First-principles data

Within SevenNet-0+D3(BJ) (machine-learned potential), half-Heusler ZrPdGe (F-43m, no. 216) is found to have a formation energy of -0.75 eV/atom.

Within rVV10, TaW2S2Se4 (P3m1, no. 156) is found to have a formation energy of -0.51 eV/atom.

Au2HgSiS4 (I-42m) was studied in MS1, where its formation energy equals -0.10 eV/atom.

Within r²SCAN, MoCuAl2 (P4/mmm, no. 123) is found to have a formation energy of -0.26 eV/atom.

Within SCAN+rVV10, K2H2Se (C2/c, no. 15) is found to have a formation energy of -0.78 eV/atom.

BaMn2Bi2 (P-3m1, no. 164) was studied in r²SCAN (remark: not the ground state), where its formation energy equals -0.44 eV/atom.

ScAg2In (Fm-3m, no. 225) was studied in PET-OMAD-S (machine-learned potential), where its formation energy equals -0.36 eV/atom.

Within MACE-MPA-0 (machine-learned potential), Ca3MgSe4 (Imm2, no. 44) is found to have a formation energy of -1.72 eV/atom.

K2AgIrH6 (P-3m1) was studied in r²SCAN, where its formation energy equals -0.34 eV/atom.

Within SevenNet-0 (machine-learned potential), WTiN (C2/m, no. 12) is found to have a formation energy of -0.85 eV/atom.

Within PET-OMat-S (machine-learned potential), ZrNbSi2 (P21/m, no. 11) is found to have a formation energy of -0.75 eV/atom.

Within r²SCAN, HfCu4Au (F-43m, no. 216) is found to have a formation energy of -0.28 eV/atom.

Ti2MnB6 (R-3m) was studied in PET-OMat-S (machine-learned potential), where its formation energy equals -0.75 eV/atom.

NbPdGa (I4mm, no. 107) was studied in RPA@r2SCAN, where its formation energy equals -0.50 eV/atom.

Rb4Sr4AsPBi2 (I4mm, no. 107) was studied in optB88-vdW (remark: doubtful: it includes the strain energy of another functional's geometry), where its formation energy equals -0.80 eV/atom.

CaAuAgGe2 (I-4m2, no. 119) was studied in r²SCAN, where its formation energy equals -0.40 eV/atom.